{"compound": "tetragonal V2PdAu", "space_group": "P4/mmm", "system": "at the lattice parameters of V2PdCu", "method": "HSEsol", "density of states N(E) averaged over approximately E_F ± 0.2 eV [states/eV per atom]": 0.634, "mean Fermi velocity ⟨v_F⟩ [10⁵ m/s]": 4.039, "Hill shear modulus [GPa]": 142.7, "modulus of elasticity (Hill average) [GPa]": 377.6, "elastic constant C11 [GPa]": 462.3, "elastic constant C12 [GPa]": 377.7}
{"compound": "tetragonal SrCaCr2O8", "space_group": "I-4m2", "method": "hybrid DFT (HSE06)", "calculated band gap [eV]": 3.93}